| Crystal | Space group | System | Theory | E_vac − E_VBM [eV] |
|---|---|---|---|---|
| monoclinic Cu2ZrS3 | C2/m | (001)-oriented surface, 19.2 Å film | r2SCAN+rVV10 | 4.8 |
| rhombohedral thallium arsenic selenide (Tl3AsSe3) | R3m | (11-20)-oriented surface, 9.8 Å film | HSE06@PBE | 5.1 |
| trigonal HfZr2S6 | P-31m | freestanding sheet, 2 layers | HSE06+D3 | 7.0 |
| zinc-blende beryllium oxide | - | (110)-oriented surface, 10.8 Å film | LDA | 7.5 |